First-principles data

Ir<sub>3</sub>Sc<sub>2</sub>Ge [R-3m, #166]; r²SCAN; compression modulus: 205 GPa
Bi<sub>2</sub>MgSr<sub>2</sub> [Cmc2<sub>1</sub>, #36]; r²SCAN+rVV10; compression modulus: 31 GPa
Pt<sub>3</sub>Mg<sub>2</sub>Ge [P6<sub>3</sub>/mmc, #194]; r²SCAN; compression modulus: 158 GPa
FeSmB<sub>4</sub> [Pbam, #55]; r²SCAN; compression modulus: 189 GPa
ordered In<sub>4.5</sub>Ga<sub>0.5</sub>Bi [P4/mmm, #123]; r²SCAN; compression modulus: 41 GPa
AgRhBa<sub>4</sub> [C2/c, #15]; r²SCAN+rVV10; compression modulus: 15 GPa
C<sub>16</sub>H<sub>12</sub>BrNO [P-1, #2]; r²SCAN+rVV10; compression modulus: 13 GPa
GaCo<sub>6</sub>Ti<sub>5</sub> [Immm, #71]; r²SCAN; compression modulus: 167 GPa
Mn<sub>8</sub>VHf<sub>3</sub> [P3m1, #156]; r²SCAN; compression modulus: 88 GPa
Tb<sub>2</sub>CuS<sub>2</sub>O<sub>12</sub>H<sub>4</sub> [P2<sub>1</sub>/c, #14]; r²SCAN; compression modulus: 80 GPa
PtBa<sub>3</sub>O<sub>4</sub> [I4/mmm, #139]; r²SCAN; compression modulus: 92 GPa
WScBiO<sub>6</sub> [P-31c, #163]; r²SCAN; compression modulus: 142 GPa
InPd<sub>6</sub>Y<sub>12</sub> [Im-3, #204]; r²SCAN; compression modulus: 63 GPa
Au<sub>3</sub>Cu<sub>2</sub>Sr [P6/mmm, #191]; r²SCAN; compression modulus: 100 GPa
Zn<sub>2</sub>Ni<sub>6</sub>Ca<sub>3</sub> [Im-3m, #229]; r²SCAN; compression modulus: 87 GPa
Au<sub>5</sub>Y<sub>4</sub>Ba [P4/mmm, #123]; r²SCAN; compression modulus: 78 GPa